{"compound": "Si", "space_group": "Fd-3m", "system": "cleavage on the (100) plane, cut between atomic planes 1.36 Å apart", "method": "r2SCAN", "remark": "on a k-mesh that may miss the band edges", "theoretical E_g (rigid opening δ = 1.4 Å) [eV]": 0.00, "theoretical E_g (rigid opening δ = 1.9 Å) [eV]": 0.00, "theoretical E_g (rigid opening δ = 2.6 Å) [eV]": 0.00, "theoretical E_g (rigid opening δ = 3.6 Å) [eV]": 0.00}
{"compound": "amorphous InGaZnO4", "system": "In atom (neighbours O at 2.11, 2.12, 2.13 and 2.27 Å; nearest metal Zn at 3.04 Å; 2.05 Å from the defect) with the most spin in its sphere at an O vacancy (charge +1; the missing O was bonded to 1 In and 3 Zn; nearest metals Zn at 2.0 Å, In at 2.1 Å, Zn at 2.2 Å, Zn at 2.5 Å and Zn at 3.4 Å)", "method": "r2SCAN", "remark": "a learned potential made the glass; it may ionize in a larger cell; this form is never the stable one in HSE06", "s-orbital spin population in the atom's PAW sphere [electrons]": 0.089, "p-electron spin moment of the atom within its PAW sphere [electrons]": 0.050, "n_d↑ − n_d↓ in the atom's PAW sphere [electrons]": 0.007}
{"compound": "vacant O site near the boundary between non-crystalline HfO₂ and non-crystalline Al₂O₃", "system": "5.1 Å into the amorphous Al2O3 from interface 2, at a site bonded to 3 Al", "method": "HSE06", "remark": "one site in one model; not converged with the cell's size; a lower structure may be missing; this method missed its lab check", "spacing of the (q/q−1) and (q+1/q) charge transition levels, U_eff = ε(q/q−1) − ε(q+1/q), at q = +1 [eV]": -0.33}
{"compound": "alpha-cristobalite SiO₂ (101) surface carrying 4.9 × 10¹⁴ single silanols/cm²", "system": "band of the antisymmetric C-H stretch of CH3 bonded to N (the highest in wavenumber of 3 such; one mode per cell) at the reacting site after the step O-H* + Mo(NtBu)2(NMe2)2 → O-Mo(NtBu)2(NMe2)* + HNMe2, 1.6 nm² cell", "method": "r2SCAN+rVV10", "remark": "the product may have lower forms", "average length of the stretching bonds [angstrom]": 1.091, "Cartesian force constant of the bonded pair projected onto the bond axis [eV/Å²]": 30.5}
{"compound": "indium gallium oxide (amorphous, 1 In per 5 Ga)", "system": "Ga atom (bonded to 4 O at 1.82 to 1.88 Å) (the 3rd highest in coupling of 3 such), defect-free, quenched sample 1", "method": "r2SCAN with semicore states", "remark": "such values missed their lab check; a learned potential made the glass", "⁷¹Ga quadrupole coupling C_Q (eQV_zz/h) [MHz]": -22.0}
{"compound": "VN", "space_group": "P-6m2", "system": "Ru on N's site", "method": "r2SCAN", "net Bader charge of ruthenium [e]": -0.65, "magnetic moment on the Ru atom [μB]": 0.0, "relaxation volume [Å^3]": 14.8, "closest Ru-N contact [angstrom]": 2.14, "closest Ru-V contact [angstrom]": 2.16}
{"compound": "gas-phase dissociative electron attachment e⁻ + AlMe(O2CH) → Al(O2CH) + CH3⁻", "method": "PBE0-D3(BJ)//ωB97X-D3(BJ)", "remark": "not checked against measurements", "E_th (thermochemical, 0 K) [eV]": 2.03}
{"compound": "indium gallium oxide (amorphous, 3 In per 1 Ga)", "system": "O atom (bonded to 1 In and 2 Ga; 3.20 Å from the defect) at interstitial H (charge -1; as H on metal; nearest metals Ga at 1.5 Å, Ga at 3.0 Å, In at 3.0 Å, Ga at 3.1 Å and Ga at 3.2 Å)", "method": "r2SCAN", "remark": "such values missed their lab check; a learned potential made the glass; usually not the lowest form at this charge", "¹⁷O quadrupole coupling C_Q (eQV_zz/h) [MHz]": 5.70, "asymmetry η_Q of the quadrupole coupling tensor": 0.25}
{"compound": "amorphous In-Ga-Zn oxide (In:Ga:Zn = 2:1:1)", "system": "O atom (bonded to 3 In and 1 Zn; 3.07 Å from the defect) at an O vacancy (charge +2; the missing O was bonded to 3 In and 1 Zn; nearest metals In at 2.1 Å, In at 2.4 Å, Zn at 2.5 Å, In at 2.8 Å and Zn at 3.1 Å)", "method": "HSE06 on r2SCAN geometries", "remark": "such values missed their lab check; a learned potential made the glass; includes a lasting rearrangement of the glass; the sign means little, as η is near 1", "¹⁷O quadrupole coupling C_Q (eQV_zz/h) [MHz]": -1.47}
{"compound": "gas-phase dissociative electron attachment e⁻ + Si(nPr)Cl2 → SiCl2⁻ + nPr", "method": "r2SCAN-D4//ωB97X-D3(BJ)", "remark": "not checked against measurements", "E_th (thermochemical, 0 K) [eV]": 0.64}
{"compound": "polar orthorhombic Hf₀.₂₅Zr₀.₇₅O₂ with Ce substituting for 6.25% of the cations", "system": "stress-free, one quasi-random Zr23Hf7Ce2O64 cell, uniform polarization reversal with the polar and spacer layers swapping roles", "method": "PBEsol", "remark": "not checked against measurements", "energy of the switched state relative to the initial state, with the dopant sites unchanged [meV per formula unit]": -1.0, "half of the polarisation reversal 2P_s along the c-axis [μC/cm²]": 51.7}
{"compound": "substrate-free ultrathin film of anatase-type TiO₂ (parent space group I41/amd, (110) orientation, 13 cation layers)", "system": "bare", "method": "r2SCAN+rVV10", "remark": "not checked against measurements", "surface stress component parallel to the 5.34 Å lattice vector (positive = tensile) [N/m]": -1.10, "surface stress in the in-plane direction orthogonal to the 5.34 Å edge of the surface cell (positive values tensile) [N/m]": 0.74, "magnitude of the surface stress f_xy (x along the 5.34 Å cell edge) [N/m]": 0.00}
{"compound": "gas-phase electron-impact dissociative ionization e + ZrCl₃I → ZrCl₂I⁺ + Cl + 2e", "method": "r2SCAN-D4//ωB97X-D3(BJ)", "remark": "not checked against measurements", "E_th (thermochemical, 0 K) [eV]": 12.54}
{"compound": "α-alumina", "space_group": "R3̄c", "system": "Cl–Cl defect pair (ClO–ClO), charge +2", "method": "r2SCAN", "remark": "such values missed their lab check, which had only other elements", "initial-state Al 2p BE shift vs. pristine bulk (one atom, 1.8 Å from defect center) [eV]": 1.29, "initial-state Al 2p core-level binding-energy shift relative to the perfect crystal (single atom 2.7 Å from the defect center, lower value of the 2 inequivalent sites at that distance) [eV]": 0.76, "initial-state Al 2p core-level binding energy shift relative to the pristine crystal for an atom 2.7 Å from the defect center (higher value of 2 inequivalent site types at that distance) [eV]": 0.86, "initial-state Al 2p BE shift vs. pristine bulk (one atom, 3.0 Å from defect center) [eV]": 0.72, "initial-state Al 2p BE shift vs. pristine bulk (one atom, 3.3 Å from defect center) [eV]": 0.72, "initial-state Al 2p BE shift vs. pristine bulk (one atom, 3.7 Å from defect center) [eV]": 0.59}
{"compound": "CH₂NH(a) → CH₂(a) + NH(a) on the ruthenium (101̄5) surface", "method": "rev-vdW-DF2", "carbon-nitrogen distance in the activated complex (bond being broken) [angstrom]": 2.12, "imaginary frequency of the transition state (magnitude, rigid slab) [cm⁻¹]": 489, "Bader charge on the adsorbate in the transition state (net) [e]": -0.80, "ΔZPE‡ (forward) [eV]": -0.16}
{"compound": "gaseous TaF5(PH3)", "system": "name: pentafluoro(phosphine)tantalum", "method": "ωB97X-D3(BJ)", "widest angle at tantalum between Ta–F and Ta–P bonds [°]": 179}